{"formula": "Ge4PdPt3Ti4", "sg": "#215", "xc": "r²SCAN", "calculated bandgap energy [eV]": 1.05}
{"formula": "NaBiF4 (sodium bismuth fluoride)", "sg": "#123", "xc": "HSE06", "calculated bandgap energy [eV]": 5.05}
{"formula": "CdZrCu4", "sg": "F-43m", "xc": "HSE06", "calculated bandgap energy [eV]": 0.00}
{"formula": "BaBeGeO4", "sg": "#8", "xc": "CAM-B3LYP", "calculated bandgap energy [eV]": 8.89}